Calculated properties

Q: What does r2SCAN give for Ti substituting for Ta in Tl3TaS4 [I-43m] (1 in 4)?
A: The substitution energy is 1.02 eV.